Computed values

Formula & Space group & Case & Method & Result \\
\hline
gaseous CH2CCCCH2 & - & - & PBE0-D3(BJ) & C-H internuclear distance 1.08 angstrom; smallest C-C internuclear separation 1.270 angstrom; maximum carbon–carbon bond distance 1.31 angstrom \\
Si & Fd-3m, cubic & interstitial Mg at the Frank partial of interstitial type, Burgers vector 1/3⟨111⟩, line along ⟨110⟩, fault plane (111), core structure: 5/7 ring, with every atom fourfold, one defect per 15.4 Å of line & r2SCAN & shortest bond length of Mg at the dislocation core in the 0 charge state 2.55 angstrom; Löwdin atomic charge of Mg at the dislocation core (defect charge state 0) 1.41 e; distance from the dislocation core center to the most stable site, q = 0 3.1 angstrom; excess Voronoi cell volume in the defect-free core at its preferred segregation site (charge state 0) 4.2 % \\